First-principles data

MACE-MPA-0 (machine-learned potential) gives tetragonal Ca₂ZnMoO₆ (space group I4/m) a lowest zone-center optical phonon frequency (negative if imaginary) of -144.3 cm⁻¹. SevenNet-l3i5 (machine-learned potential) gives rhombohedral In₃ScO₆ (space group R3) a lowest zone-center optical phonon frequency (negative if imaginary) of 125.9 cm⁻¹. PET-MAD-S 1.6 (machine-learned potential) gives KTlIn2C2 (space group P-6m2) a lowest zone-center optical phonon frequency (negative if imaginary) of 33.85 cm⁻¹. PET-MAD-S 1.6+D3(BJ) (machine-learned potential) predicts that cubic AlSb (space group F4̄3m) (-3.6% biaxial strain in the (001) plane) has a lowest zone-center optical phonon frequency (negative if imaginary) of 322.3 cm⁻¹. SevenNet-l3i5+D3(BJ) (machine-learned potential) gives 2H-WS2 (space group P63/mmc) (-1.5% uniaxial strain along [11-20]) a lowest zone-center optical phonon frequency (negative if imaginary) of 19.85 cm⁻¹. PET-MAD-S 1.6 (machine-learned potential) predicts that hexagonal LaPtSb (space group P6̄m2) has a lowest zone-center optical phonon frequency (negative if imaginary) of 34.68 cm⁻¹. DFT (LDA) predicts that rhombohedral K₄CdP₂ (space group R3̄m) (+2% uniaxial strain along [0001]) has a lowest zone-center optical phonon frequency (negative if imaginary) of 55.58 cm⁻¹. DFT (r2SCAN) predicts that hexagonal SrAgAs (space group P6₃/mmc) (+2.4% uniaxial strain along [1-100]) has a lowest zone-center optical phonon frequency (negative if imaginary) of 56.44 cm⁻¹.